r2SCAN-D4/SMD//B3LYP-D4 with no outer waters gives the aqueous conversion of [Zn(C6H15NO3)(H2O)2]²⁺ (distorted octahedral, singlet, ligand bound by 3 alcohol OH and 1 amine N, protonated at coordinated alcohol O ×3) to [Zn(C6H15NO3)(H2O)]²⁺ (trigonal bipyramidal, singlet, ligand bound by 3 alcohol OH and 1 amine N, protonated at coordinated alcohol O ×3) (balanced by liquid water; ligand, in any protonation state: triethanolamine) (remark: not checked against measurements) a standard ΔG at 25 °C of 7.4 kJ mol⁻¹.
ωB97M-V/SMD//B3LYP-D4 with no outer waters predicts that the aqueous conversion of [Te(H2PO4)(OH)3] (seesaw, singlet, ligand bound by 1 phosphoryl O, protonated at phosphoryl O ×2) to [Te(H2PO4)(OH)3(H2O)] (square pyramidal, singlet, ligand bound by 1 phosphoryl O, protonated at phosphoryl O ×2) (balanced by liquid water; ligand, in any protonation state: phosphate) (remark: not checked against measurements) has a standard ΔG at 25 °C of 9.5 kJ mol⁻¹.
LC-ωPBE-D3(BJ)/SMD//B3LYP-D4 with no outer waters gives the aqueous conversion of [VO2(C2H5NO2)2(H2O)]⁺ (trigonal bipyramidal, singlet, ligand bound by 2 carboxyl O, protonated at amine N ×2) to [VO(C2H5NO2)2(OH)2(H2O)]⁺ (octahedral, singlet, ligand bound by 2 carboxyl O, protonated at amine N ×2) (balanced by liquid water; ligand, in any protonation state: glycinate) (remark: not checked against measurements) a standard ΔG at 25 °C of 15.4 kJ mol⁻¹.
ωB97M-V/SMD//B3LYP-D4 with no outer waters gives the aqueous conversion of [Bi(C2H8N2)2(H2O)4]³⁺ (distorted dodecahedral, singlet, ligand bound by 4 amine N) to [Bi(C2H8N2)2(H2O)3]³⁺ (pentagonal bipyramidal, singlet, ligand bound by 4 amine N) (balanced by liquid water; ligand, in any protonation state: ethylenediamine) (remark: not checked against measurements) a standard ΔG at 25 °C of -8.6 kJ mol⁻¹.